First-principles data

SiH2(NEt2)2 adsorbed on bare Ta(110), coverage 0.81 per nm², intact
functional: vdW-DF2
remark: at best metastable, as a reacted form is lower in r2SCAN+rVV10
shortest bond from adsorbate Si to surface Ta: 2.70 Å